DFT results

| compound | symmetry | system | method | remark | formation energy [eV] |
|---|---|---|---|---|---|
| Cs<sub>2</sub>LiCrI<sub>6</sub> | P-3m1 | Vac<sub>Cs</sub><sup>0</sup> defect, 30 atoms per supercell, pure elements as reference | DFT-PBEsol | - | 4.02 |
| Cu<sub>2</sub>InAlSSe<sub>3</sub> | P1 | Cu<sub>Al</sub><sup>0</sup> defect, 40 atoms per supercell, pure elements as reference | DFT-HSE06 | doubtful: it includes the strain energy of another functional's geometry | 3.25 |
| V<sub>5</sub>P<sub>3</sub> | P6<sub>3</sub>/mcm | Va<sub>V</sub><sup>0</sup> defect (8-fold site), 32-site supercell, μ_P at the P-rich limit | MACE-MPA-0 (machine-learned potential) | - | -0.10 |
| TaNbMoP<sub>3</sub> | Amm2 | Ta<sub>Mo</sub><sup>0</sup> defect, 30 atoms per supercell, pure elements as reference | r2SCAN+SOC | doubtful: it includes the strain energy of another functional's geometry | -0.55 |
| InGa3P2Sb2 | P-4m2 | neutral P-on-In antisite, 32-atom cell, from the pure elements | DFT-PBEsol | - | 2.09 |
| CsRbAuP | P2<sub>1</sub>/m | Vac<sub>P</sub><sup>0</sup> defect, 32 atoms per supercell, pure elements as reference | r2SCAN+D4 | doubtful: it includes the strain energy of another functional's geometry | 2.97 |
| Nb<sub>2</sub>W<sub>2</sub>S<sub>3</sub>Se<sub>5</sub> | Pm | S<sub>Se</sub><sup>0</sup> defect (site 5 of 5), 24 atoms per supercell, pure elements as reference | rVV10 | - | -0.56 |
| Al<sub>2</sub>S<sub>2</sub>Se | I4<sub>1</sub>md | Vac<sub>Se</sub><sup>0</sup> defect, 40 atoms per supercell, pure elements as reference | rMS-RPBEl | doubtful: it includes the strain energy of another functional's geometry | 2.79 |